Simulation summary

Calculations on In3O4 (C2/m) with r²SCAN yield a mass density of 5.52 g/cc, a formation energy with respect to competing phases of 135 meV atom⁻¹ and a cohesive energy of 4.28 eV/atom.